DFT results

[PBE0@PBE] GaAlN2 (R3m), +2.25% shear strain between [11-20] and [1-100]: theoretical smallest direct gap = 4.590 eV
[LDA] hcp zinc (P6_3/mmc, hexagonal), uniaxial [0001] strain of +1%: density of states within about 0.2 eV of the Fermi level = 0.194 states/eV per atom, mean Fermi velocity = 14.61 10⁵ m/s